First-principles data

According to CAM-B3LYP, CuAs2O6 (P-1) has a theoretical band gap of 7.16 eV.